| compound | space group | case | experiment | functional | result |
|---|---|---|---|---|---|
| ScHfTi2CoPd11 | Amm2 | double counting: fixed, bands: pbesol, kelvin: 600 | - | PBEsol+DMFT at 600 K with a fixed double counting, paramagnetic | charge gap of the paramagnetic DMFT solution 0.0 eV; DMFT mass enhancement 1/Z 2.09; DMFT Sommerfeld coefficient Cel/T per formula unit 54.9 mJ/(mol K²); largest long-time local moment (z component, paramagnetic DMFT) 1.10 μ_B; largest unscreened (instantaneous) local moment along one axis within DMFT 1.65 μ_B |
| Fe3O4 (ferrosoferric oxide) | I212121 | - | Fe3O4 (magnetite, Fd-3m): formation enthalpy = -1120.9 kJ/mol (298.15 K) | r²SCAN+U | formation enthalpy -1.6 eV atom⁻¹ |
| Ni2Pd3 | P4132 | - | - | r2SCAN meta-GGA | net magnetization 0.5 μ_B/atom |
| V2MnCo3 | P-3m1 | (10-12) surface | - | r²SCAN+rVV10 | surface formation energy 2.9 J m-2 |
| BaV3Au | P4/nmm | - | - | r2SCAN meta-GGA | atomic volume 22 Å^3/atom |
| PtO(SO4) | P-1 | - | - | r²SCAN+rVV10 | ρ_calc 6.62 g/cc; atomisation energy per atom 4.28 eV atom⁻¹ |
| Y3NiO6 | Pnnm | - | - | r²SCAN+U | atomic volume 14 Å^3/atom |
| WRe2C2 | P63/mmc | (10-11) facet | - | r2SCAN meta-GGA | surface formation energy 3.7 J m-2 |
| YMnC2 | Cmcm | - | - | r2SCAN meta-GGA | net magnetization 0.5 μ_B/atom |
| Zn5MnO5(OH)6F | P3m1 | (11-20) facet, NM calculation | - | r2SCAN meta-GGA | valence band maximum below the vacuum level 6.3 eV |
| ZrCoNi2P | F-43m | - | - | r²SCAN+rVV10 | net magnetization 0.3 μ_B/atom |
| MgInAlO4 | P4122 | - | - | r2SCAN meta-GGA | net magnetization 0.0 μ_B/atom |